Calculated properties

Compound & Symmetry & System & Functional & Result \\
\hline
V2RuPt & Pmmm & 1 + 1 superlattice & SevenNet-l3i5 (machine-learned potential) & ΔH$_{f}$ -0.3 eV per atom \\
Co$_{4}$Ni$_{6}$PdPt & #156 & superlattice with 1/1 periodicity & EAM (force field) & polycrystalline shear modulus in the Voigt-Reuss-Hill approximation 63.99 GPa; Young's modulus (Voigt–Reuss–Hill average) 171.1 GPa; c$_{11}$ 280.3 GPa; c$_{12}$ 132.0 GPa; c$_{13}$ 111.8 GPa; c$_{33}$ 297.6 GPa \\